First-principles data

r2SCAN+rVV10 predicts that a neutral Pb vacancy in a sheet of In2PbF4 (28-atom cell) (remark: doubtful) has a conduction band minimum below the vacuum level of 4.69 eV.
HSE12 predicts that a (100)-cut slab of TiEuO₃Cl (thickness ≈ 9 Å, Se substituted for the outermost O) has a conduction band minimum below the vacuum level of 5.45 eV.
r2SCAN+D4 gives the (11-20) surface of Rb3OI [P63/mmc] (15.4 Å film) a conduction band minimum below the vacuum level of 0.78 eV.
vdW-DF2 predicts that a sheet of MoReS4 [Cm] (2 layers) (remark: doubtful) has a conduction band minimum below the vacuum level of 4.78 eV.
HSE06 gives the (100) facet of Pb₂CsF₅ [I4/mmm] (4.7 Å thick) (remark: doubtful: the cells may differ in a second way, such as a distortion that only some of them made, so their differences needn't come from the stated change) a conduction band minimum below the vacuum level of 0.83 eV.
LDA predicts that a free-standing 2D crystal of tin(II) bromide [P3̄m1] (4 ML) has a conduction band minimum below the vacuum level of 4.71 eV.
r2SCAN predicts that the (100) facet of GaIn₅As₂Sb₄ [C2] (6.7 Å thick) has a conduction band minimum below the vacuum level of 4.44 eV.
rVV10+SOC gives the (101̄1) facet of hexalithium uranate [R3̄m] (15.5 Å thick) a conduction band minimum below the vacuum level of 2.66 eV.